Calculated properties

PbZnSSe (space group R3m, rhombohedral), at 0.5 GPa by r²SCAN+rVV10 → ΔV/V -1.208 %
MgMnRu4Ga2 (space group P4/mmm), at 2.5 GPa by DFT-PBEsol → ΔV/V -1.160 %